First-principles data

| formula | symmetry | case | method | result |
|---|---|---|---|---|
| zincblende beryllium sulphide | F-43m | +2% uniaxial strain along [110], other dimensions held | GGA-PBEsol | strain energy per atom 3.262 meV per atom; σ (uniaxial, tension positive) 3.688 GPa |
| wurtzite cadmium(II) sulfide | P6_3mc | -1.5% uniaxial strain along [1-100] | PET-OMAD-S (machine-learned potential) | strain energy per atom 0.815 meV per atom; σ (uniaxial, tension positive) -0.692 GPa |
| delafossite AgAlO2 | R-3m | +1.6% biaxial strain in the (0001) plane | rVV10 | strain energy per atom 5.761 meV per atom; mean in-plane stress (negative in compression) 5.177 GPa |
| In2ZrF6 | P-3m1 | -2.4% biaxial strain in the (0001) plane | optB88-vdW | strain energy per atom 3.259 meV per atom; mean in-plane stress (negative in compression) -1.264 GPa |
| half-Heusler YPdSb | F-43m | -3.6% biaxial strain in the (001) plane | DFT-LDA | strain energy per atom 34.95 meV per atom; mean in-plane stress (negative in compression) -7.166 GPa |
| magnesium boronitride | P4/mmm | +2.4% uniaxial strain along [001] | GGA-PBEsol | strain energy per atom 4.571 meV per atom; σ (uniaxial, tension positive) 5.790 GPa |
| SrCu2SiS4 | I-42m | +1.2% biaxial strain in the (001) plane | GGA-PBEsol | strain energy per atom 1.335 meV per atom; mean in-plane stress (negative in compression) 0.962 GPa |
| cooperite (platinum monosulfide) | - | -2.4% biaxial strain in the (110) plane, other dimensions held | SCAN+rVV10 | strain energy per atom 27.70 meV per atom; mean in-plane stress (negative in compression) -10.69 GPa |